DFT results

crystal, symmetry, case, method, remark, result
Ti2W7, P-3m1, -, DFT-r2SCAN, -, density of states within about 0.2 eV of the Fermi level 0.724 states/eV per atom
AgRu, Pm-3m, -, r2SCAN+SOC, -, density of states within about 0.2 eV of the Fermi level 1.508 states/eV per atom; mean Fermi velocity 3.496 10⁵ m/s
BaCu2Ge2La, P4mm, -, HSE12s, -, density of states within about 0.2 eV of the Fermi level 0.369 states/eV per atom
Cl2Fe2OS2Sr2, I4/mmm, under uniaxial strain of -2% in the [001] direction, DFT-PBEsol, -, "density of states within about 0.2 eV of the Fermi level 0.470 states/eV per atom; spin polarisation near the Fermi level -50.03 %; largest spin moment on one atom 3.340 μB; energy relative to the unstrained cell 2.102 meV/atom; uniaxial stress, positive in tension -1.769 GPa"
Pt2RhZn, Cmmm, biaxially strained by -4.5% in the (001) plane, DFT (LDA), doubtful, density of states within about 0.2 eV of the Fermi level 0.745 states/eV per atom
BRu6Ti2, Fm-3m, -, rVV10, -, density of states within about 0.2 eV of the Fermi level 1.260 states/eV per atom
TiNbSi2, C2/m, -, DFT-r2SCAN, -, "density of states within about 0.2 eV of the Fermi level 0.506 states/eV per atom; mean Fermi velocity 5.106 10⁵ m/s; Drude plasma energy (mean over directions) 5.400 eV; resistivity times mean free path, ρλ (mean over directions) 10.82 10⁻¹⁶ Ω m²"
La4BiAsSb2, P2/m, -, r2SCAN+D3(BJ)-ATM+SOC, -, density of states within about 0.2 eV of the Fermi level 0.096 states/eV per atom
Sr2RhGaN, P4/mmm, -, DFT-HSE06, -, density of states within about 0.2 eV of the Fermi level 0.585 states/eV per atom
AsGeLa2Pd2, P-6m2, at 2 gigapascals, BEEF-vdW, -, density of states within about 0.2 eV of the Fermi level 0.624 states/eV per atom
GaIrScTi, P4mm, -, HSE12, -, density of states within about 0.2 eV of the Fermi level 0.593 states/eV per atom; mean Fermi velocity 3.458 10⁵ m/s
Ag2Zn, I4/mmm, biaxially strained by +2.4% in the (100) plane, WC, -, density of states within about 0.2 eV of the Fermi level 0.285 states/eV per atom; mean Fermi velocity 11.57 10⁵ m/s
As2Cu2SrZn, P-3m1, -, DFT-r2SCAN, -, density of states within about 0.2 eV of the Fermi level 0.091 states/eV per atom
MgSn2, R32, -, r2SCAN+rVV10, doubtful, density of states within about 0.2 eV of the Fermi level 0.452 states/eV per atom
Al5N2P2As, R3m, -3% uniaxial strain along [1-100], DFT-HSE06, -, "density of states within about 0.2 eV of the Fermi level 0.022 states/eV per atom; energy relative to the unstrained cell 6.446 meV/atom; uniaxial stress, positive in tension -4.241 GPa"
CaLuZn, I4mm, on the lattice of CaLaZn, DFT-r2SCAN, -, "density of states within about 0.2 eV of the Fermi level 0.768 states/eV per atom; mean Fermi velocity 3.924 10⁵ m/s; Drude plasma energy (mean over directions) 3.553 eV; Drude plasma energy (in the basal plane) 3.512 eV; Drude plasma energy (along c) 3.634 eV; resistivity times mean free path, ρλ (mean over directions) 18.35 10⁻¹⁶ Ω m²"